Task: estimate the PET-OMat-S (machine-learned potential) result for Hf substituting for Zr (Hf_Zr) in cubic Zr3Zn3N (Fd-3m) (1/12 substitution).
Answer: substitutional energy 0.11 eV

Task: estimate the PBEsol+D3(BJ) result for substitutional As (As_Au) in Au (1/27 substitution) (remark: doubtful: it includes the strain energy of another functional's geometry).
Answer: substitutional energy 0.56 eV

Q: What does DFT-r2SCAN give for Ga substituting for Al (Ga_Al) (site 2 of 3) in triclinic InAl3B2As6 (P1) (1/6 substitution)?
A: The substitutional energy is 0.35 eV.

Q: What does DFT-HSE06 give for Ni substituting for Pt (Ni_Pt) (next to 12 Pt) in cubic Pt7Sn (Fm-3m) (1/28 substitution) (remark: doubtful)?
A: The substitutional energy is -0.70 eV.